La8Sb3As2S3 in C2/m, +1% uniaxial strain along [001], other dimensions held | optB88-vdW | density of states within about 0.4 eV of the Fermi level 0.405 states/eV per atom
BaHg2 in Imma, No. 74 | PBEsol | density of states within about 0.4 eV of the Fermi level 0.687 states/eV per atom
ZrMn6GaPb5 in P-6m2 | LDA (remark: not the ground state) | density of states within about 0.4 eV of the Fermi level 0.627 states/eV per atom | spin polarisation near the Fermi level -10.64 % | largest spin moment on one atom 2.546 μB
Pd3Pt2Ni3 in R3m, No. 160, FM | r2SCAN | density of states within about 0.4 eV of the Fermi level 0.762 states/eV per atom | spin polarisation near the Fermi level -37.11 % | largest spin moment on one atom 1.077 μB
W5Mo7 in P2/m | LDA (remark: doubtful) | density of states within about 0.4 eV of the Fermi level 0.578 states/eV per atom
WTiMo2Te8 in Imm2, +2.4% uniaxial strain along [010] | LDA | density of states within about 0.4 eV of the Fermi level 0.496 states/eV per atom
YCoNi3Sn6 in Cm, No. 8 | r2SCAN | density of states within about 0.4 eV of the Fermi level 0.543 states/eV per atom
Sc6PBi5 in C2/m, No. 12 | BEEF-vdW | density of states within about 0.4 eV of the Fermi level 0.276 states/eV per atom
LaMn2Si2N in Cmmm, No. 65, under uniaxial strain of -0.5% in the [100] direction | r2SCAN | density of states within about 0.4 eV of the Fermi level 0.457 states/eV per atom | largest spin moment on one atom 2.650 μB
BaCa2CuSi2O8 in P-3m1, No. 164 | r2SCAN | density of states within about 0.4 eV of the Fermi level 0.180 states/eV per atom | spin polarisation near the Fermi level -100 % | largest spin moment on one atom 0.733 μB
Ti2RhNi8 in C2/m, No. 12 | HSE06 | density of states within about 0.4 eV of the Fermi level 0.590 states/eV per atom
Sr3LiPd3 in Cmcm, No. 63 | PBEsol | density of states within about 0.4 eV of the Fermi level 0.420 states/eV per atom